Simulation summary

According to r2SCAN on HSE06 geometries, a silicon–yttrium defect pair (Si<sub>Hf</sub>–Y<sub>Hf</sub>) in ferroelectric orthorhombic HfO<sub>2</sub> (charge 0, spin 1/2, about C1 symmetry, nucleus: Hf with 7 O at 2.08 to 2.34 Å, 3.38 Å from the atom with the most spin) (remark: a lower, rearranged state exists; the electron may be partly the host's own) has a Voronoi spin population of the atom of -0.003 electrons.